Computed values

## Y2Au2Zn (P4/mbm)
r²SCAN results
λ_dip (reflectance): 440 nm
dip reflectance: 41 %

## Sc8Ag (I4/mmm)
r²SCAN results
Im ε_inter at ħω = 0.5 eV: 54
Im ε_inter at ħω = 0.75 eV: 43
Im ε_inter at ħω = 1 eV: 30
Im ε_inter at ħω = 1.25 eV: 22
Im ε_inter at ħω = 1.5 eV: 19
Im ε_inter at ħω = 2 eV: 13

## Ag3Ga4 (C2/m)
r²SCAN results
electronic density of states at the Fermi level N(E_F): 0.29 per eV per atom

## FeRe2O8 (C2/m)
r²SCAN+U+rVV10 results
in-plane electron mass: 1.3 m₀
density-of-states mass of conduction electrons: 1.1 m₀
300 K effective density of conduction-band states N_C: 3e+19 cm⁻³
energy separation to the next conduction band of the same spin: 0.51 eV
E_CBM(opposite spin) − E_CBM: 0.48 eV
hole effective mass: 4.8 m₀